Calculations on a substitutional zinc impurity at the aluminum site in GaAlAg2Te4 (I-4) (1 out of 4) with r2SCAN yield a substitution energy of 0.82 eV.
Calculations on a substitutional indium impurity at the aluminum site in AlAg3La (I4mm) (1 out of 5) with r²SCAN+SOC yield a substitution energy of 0.06 eV.
Calculations on a substitutional nickel impurity at the platinum site (11-fold site) in diplatinum silicide (Pt2Si) (P31m) (1 out of 18) with SevenNet-l3i5 (machine-learned potential) yield a substitution energy of 0.17 eV.
With r2SCAN, we obtain for a substitutional yttrium impurity at the lanthanum site (12-fold site) in BiCu2La5 (I4/mcm) (1 out of 20) (remark: doubtful: the cells may differ in a second way, such as a distortion that only some of them made, so their differences needn't come from the stated change) a substitution energy of -0.09 eV.
Calculations on a substitutional antimony impurity at the germanium site (site 4 of 12) in ordered Sn0.125Ge0.75Si0.125 (Cm) (1 out of 36) with HSE06 yield a substitution energy of 0.92 eV.
With PET-OMat-S (machine-learned potential), we obtain for Al substituting for Co in Nb2CoSi2 (C2/m) (1 in 6) a substitution energy of 1.55 eV.
With PET-OMat-S (machine-learned potential), we obtain for a substitutional tin impurity at the silicon site in Sc3SiC (Pm-3m) (1 out of 7) a substitution energy of -0.52 eV.
Calculations on a substitutional iodine impurity at the sulfur site (site 2 of 3) in silver orthothiophosphate (Ag3PS4) (Pmn2_1) (1 out of 16) with r²SCAN+rVV10 yield a substitution energy of 0.90 eV.
Calculations on Cd substituting for Au (next to 2 Au and 8 Cu) in Au5Cu4Al (P4/mmm) (1 in 20) with PET-OMAD-S (machine-learned potential) yield a substitution energy of 0.04 eV.
Calculations on a substitutional rubidium impurity at the strontium site in VTiSrO5 (C2/c) (1 out of 4) with r²SCAN+D3(BJ)-ATM (remark: doubtful: it includes the strain energy of another functional's geometry) yield a substitution energy of 2.57 eV.
With PBEsol, we obtain for a substitutional sulfur impurity at the phosphorus site (site 2 of 2) in Hg2Ge2P3As (C2) (1 out of 12) (remark: doubtful) a substitution energy of -0.03 eV.
Calculations on a substitutional manganese impurity at the magnesium site (site 2 of 4) in GaCuMg6 (Amm2) (1 out of 24) with PBEsol yield a substitution energy of 0.71 eV.